Calculated properties

## amorphous SiO2 surface bearing 4.1 OH groups per nm², reaction O-H* + GeCl4 → O-GeCl3* + HCl, 10 Pa gas pressure, 1.45 nm² cell
transition-state theory on ωB97M-V//r2SCAN+rVV10 results
remark: not checked against measurements; one patch of a glass that a learned potential made; the slab has a lower form
E_A (Arrhenius) for volatile product desorption at 250 °C: 0.24 eV
log10 of the desorption rate constant of the gaseous product in s⁻¹ at 250 °C: 13.0

## a-Si3N4 slab terminated by NH2 (4.3 nm⁻²) and NH (4.3 nm⁻²), reaction N-H* + HfCp2Cl2 → N-Hf(C5H5)2Cl* + HCl (HfCp2Cl2 = dichlorobis(cyclopentadienyl)hafnium), 10 Pa gas pressure, 1.16 nm² cell
transition-state theory on optB88-vdW//r2SCAN+rVV10 results
remark: not checked against measurements; its edge-sharing tetrahedra may be unusually reactive; one patch of a glass that a learned potential made; the adsorbed by-product has given its proton to another atom; the slab has a lower form
E_A (Arrhenius) for volatile product desorption at 250 °C: 1.16 eV
log10 of the desorption rate constant of the gaseous product in s⁻¹ at 250 °C: 5.4

## amorphous HfO2 with 6.7 OH per nm², reaction O-H* + APTES → O-Si(OEt)2(C3H8N)* + EtOH (APTES = (3-aminopropyl)triethoxysilane), 1.19 nm² cell, gas at 10 Pa
transition-state theory on optB88-vdW//r2SCAN+rVV10 results
remark: not checked against measurements; one patch of a glass that a learned potential made; with estimated vibrations
E_A (Arrhenius) for volatile product desorption at 250 °C: 0.69 eV
log10 of the desorption rate constant of the gaseous product in s⁻¹ at 250 °C: 9.6

## amorphous TiO2 surface bearing 4.1 OH groups per nm², reaction O-H* + HfCl4 → O-HfCl3* + HCl, 10 Pa gas pressure, 1.46 nm² cell
transition-state theory on r2SCAN+rVV10 results
remark: not checked against measurements; one patch of a glass that a learned potential made; with estimated vibrations
E_A (Arrhenius) for volatile product desorption at 250 °C: 0.51 eV
log10 of the prefactor of desorption of the gaseous product in s⁻¹ at 250 °C: 15.8
log10 of the desorption rate constant of the gaseous product in s⁻¹ at 250 °C: 10.9

## amorphous Al2O3 surface bearing 7.2 OH groups per nm², reaction OH* + iPrOH → OiPr* + H2O (iPrOH = isopropanol), 10 Pa gas pressure, 1.11 nm² cell
transition-state theory on r2SCAN+rVV10 results
remark: not checked against measurements; one patch of a glass that a learned potential made; the slab has a lower form
E_A (Arrhenius) for volatile product desorption at 250 °C: 0.50 eV
log10 of the prefactor of desorption of the gaseous product in s⁻¹ at 250 °C: 16.1
log10 of the desorption rate constant of the gaseous product in s⁻¹ at 250 °C: 11.2